{"compound": "a-GaZnO (Ga:Zn = 5:1)", "system": "Ga atom (neighbours O at 1.83, 1.85 and 1.87 Å; H at 1.55 Å; nearest metal Ga at 3.08 Å; 1.55 Å from the defect) at an O vacancy holding one H (charge -1; as H on metal; the missing O was bonded to 3 Ga and 1 Zn; nearest metals Ga at 1.6 Å, Ga at 1.7 Å, Ga at 2.3 Å, Zn at 2.6 Å and Ga at 3.4 Å)", "method": "DFT-r2SCAN", "remark": "such values missed their lab check; a learned potential made the glass; metals trap two of the electrons", "C_Q (e²qQ/h) of ⁷¹Ga [MHz]": -22.3, "quadrupole asymmetry parameter η": 0.41}
{"compound": "a-InGaO (In:Ga = 1:5)", "system": "Ga atom (bonded to 4 O; 2.38 Å from the defect) at an O vacancy (charge +2; the missing O was bonded to 3 Ga; nearest metals Ga at 2.1 Å, Ga at 2.4 Å, Ga at 3.0 Å, Ga at 3.1 Å and Ga at 3.6 Å)", "method": "DFT-r2SCAN", "remark": "such values missed their lab check; a learned potential made the glass; includes a lasting rearrangement of the glass", "C_Q (e²qQ/h) of ⁷¹Ga [MHz]": -23.0, "quadrupole asymmetry parameter η": 0.56}